KScO2 (R-3m, No. 166)
functional: DFT (r2SCAN)
incompressibility: 109 GPa

TiCrAs (P-62m, No. 189)
functional: DFT (r2SCAN)
absolute value of eQV_zz/h at the chromium nucleus: 6.40 MHz
highest NQR transition frequency for Cr: 3.21 MHz

LiHoGe (P-62m)
functional: DFT (r2SCAN)
enthalpy of formation: -0.8 eV atom⁻¹

Ni2CuB (C2/m, No. 12)
functional: DFT (r2SCAN)
Ni 3d partial density of states at the Fermi level per eV per Ni atom: 0.47
Cu 3d partial density of states at the Fermi level per eV per Cu atom: 0.15
B 2p partial density of states at the Fermi level per eV per B atom: 0.22

BaRh2Cu (R-3m, No. 166)
functional: DFT (r2SCAN)
400–700 nm absorption cross section per volume of a sphere in water in the small-particle limit: 15 μm²/μm³
700–1350 nm absorption cross section per volume of a sphere in water in the small-particle limit: 3.8 μm²/μm³

NaTl3MnCl6 (R-3c, No. 167)
functional: r2SCAN+U+rVV10 shifted to the HSE06 gap
direct absorption onset at α = 1 μm⁻¹: 4.61 eV
calculated offset of the absorption onset above the band gap: 0.10 eV
direct absorption onset at α = 10 μm⁻¹: 5.02 eV
α_dir(589 nm): 0.00 per μm
theoretical maximum power conversion efficiency of a 0.5 μm thick solar cell from direct absorption: 0.0 %

K2PdTe3O12 (R-3m, No. 166)
functional: DFT (r2SCAN)
avg. Bader vol. (K): 22.3 Å^3
avg. Bader vol. (Pd): 10.9 Å^3
avg. Bader vol. (Te): 8.5 Å^3
avg. Bader vol. (O): 14.5 Å^3

Li3Mn2TaS6 (C2/m, No. 12)
functional: DFT (r2SCAN)
magnetic moment: 0.0 μ_B/atom